We ran r2SCAN meta-GGA on HoPtSb [F-43m] and found that its strongest infrared line is 128 cm-1, its strongest infrared line's intensity is 72.4 km/mol, its total infrared intensity is 111 km/mol and its highest polar longitudinal frequency is 153 cm-1.

We ran r2SCAN meta-GGA on TaLiSiO$_{5}$ [C2/c, No. 15] and found that its energy above hull is 6 meV/atom, its cohesive energy is 6.53 eV/atom, its density is 5.14 g/cm³ and its formation energy with spin-orbit coupling is -2.978 eV/atom.

When p-type transport in HgMg$_{3}$Se$_{4}$ [P$\bar{4}$3m, No. 215] is calculated with r2SCAN+SOC, the highest power factor over relaxation time (300 K) is 11 ×10¹⁰ W/(m K² s), the highest power factor over relaxation time (600 K) is 36 ×10¹⁰ W/(m K² s) and the highest power factor over relaxation time (900 K) is 54 ×10¹⁰ W/(m K² s).

When Mg$_{2}$OS [Pmmn, No. 59] is calculated with r2SCAN meta-GGA, the mean static permittivity is 14.3, the mean polar phonon is 57 meV and the mean phonon is 39 meV.

We ran r2SCAN+SOC on Cu2HgGeTeS3 [Cm] (remark: The undoped crystal's own electrons and holes change the coefficient by 10 μV/K or more up to 10¹⁸ per cm³ at 300 K, up to 10¹⁹ at 600 K and up to 10²⁰ at 900 K, and the second set's often at heavier doping and lower temperature too. Those values, of which some even have their sign reversed, hang on the gap, and on giving electrons and holes the same relaxation time. r2SCAN usually makes a gap too narrow. HSE06 gives these bands a gap of 0.80 eV) and found that its undoped Seebeck coefficient (300 K) is -229 μV/K, its undoped Seebeck coefficient (600 K) is -132 μV/K and its undoped Seebeck coefficient (900 K) is -107 μV/K.

We ran r2SCAN+rVV10 on SnSrSe$_{3}$ [Pnma, No. 62] and found that its rms displacement at 298 K (Sr, a) is 0.118 Å, its rms displacement at 298 K (Sr, b) is 0.097 Å, its rms displacement at 298 K (Sr, c) is 0.115 Å, its rms displacement at 298 K (Sn, a) is 0.100 Å, its rms displacement at 298 K (Sn, b) is 0.090 Å and its rms displacement at 298 K (Sn, c) is 0.098 Å.

When mobile electrons in CsCl-type TlI [Pm$\bar{3}$m, No. 221] is calculated with r2SCAN+SOC (remark: The undoped crystal's own electrons and holes change the coefficient by 10 μV/K or more up to 10¹⁸ per cm³ at 900 K, and the second set's often at heavier doping and lower temperature too. Those values hang on the gap, and on giving electrons and holes the same relaxation time. r2SCAN usually makes a gap too narrow. HSE06 gives these bands a gap of 1.26 eV), the highest power factor over relaxation time (300 K) is 2.1 ×10¹⁰ W/(m K² s), the highest power factor over relaxation time (600 K) is 5.8 ×10¹⁰ W/(m K² s) and the highest power factor over relaxation time (900 K) is 11 ×10¹⁰ W/(m K² s).

We ran r2SCAN+SOC on mobile electrons in Sr$_{2}$TeF$_{2}$ [I4/mmm, No. 139] and found that its Seebeck coefficient at 900 K (doping 1e+18 per cm³) is -724 μV/K, its Seebeck coefficient at 900 K (doping 1e+19 per cm³) is -526 μV/K, its Seebeck coefficient at 900 K (doping 1e+20 per cm³) is -328 μV/K and its Seebeck coefficient at 900 K (doping 1e+21 per cm³) is -138 μV/K.

We ran r2SCAN meta-GGA on glaserite-type Ru$_{2}$NaRb$_{3}$O$_{8}$ (remark: without LO-TO splitting) and found that its highest zone-center phonon is 865 cm-1.

When perovskite TcCaO$_{3}$ is calculated with HSE06 hybrid DFT, the electronic permittivity is 5.97, the refractive index is 2.44, the birefringence is 0.041, the reflectance below the gap is 0.176 and the electronic polarisability is 8.62 Å³ per formula unit.

We ran HSE06+SOC on electrons in Hg3SeS2 [Cmc21] and found that its Seebeck coefficient at 600 K (doping 1e+18 per cm³) is -161 μV/K and its Seebeck coefficient at 600 K (doping 1e+19 per cm³) is -78 μV/K.

We ran r2SCAN meta-GGA on Cr$_{5}$CsSe$_{8}$ [C2/m, No. 12] (calculated at 300 K) and found that its median speed (heat carriers along the worst direction) is 1.5 km/s and its median lifetime (heat carriers along the worst direction) is 22 ps.

We ran r2SCAN+SOC on holes in Sr8Cu3In4N5 [Immm] (remark: The undoped crystal's own electrons and holes change the coefficient by 10 μV/K or more up to 10²⁰ per cm³ at 300 K, up to 10²⁰ at 600 K and up to 10²¹ at 900 K, and the second set's often at heavier doping and lower temperature too. Those values, of which some even have their sign reversed, hang on the overlap, and on giving electrons and holes the same relaxation time. r2SCAN can close a real gap) and found that its Seebeck coefficient at 900 K (doping 1e+18 per cm³) is 9 μV/K, its Seebeck coefficient at 900 K (doping 1e+19 per cm³) is 9 μV/K, its Seebeck coefficient at 900 K (doping 1e+20 per cm³) is 11 μV/K and its Seebeck coefficient at 900 K (doping 1e+21 per cm³) is 26 μV/K.

We ran r2SCAN meta-GGA on Ba(AsF6)F [P-1] and found that its strongest infrared line is 675 cm-1, its strongest infrared line's intensity is 315 km/mol, its total infrared intensity is 1943 km/mol and its highest polar longitudinal frequency is 742 cm-1.

We ran r2SCAN+rVV10 on Rb2CuVS4 [Fddd] (at 600 K) and found that its frequency below which heat is carried in 100 nm grains (50%) is 44 cm-1 and its frequency below which heat is carried in 100 nm grains (90%) is 153 cm-1.

We ran r2SCAN+rVV10 on NdTlS$_{2}$ [R$\bar{3}$m, No. 166] and found that its mean on site force constant (Tl) is 26 N/m, its mean on site force constant (Nd) is 127 N/m and its mean on site force constant (S) is 82 N/m.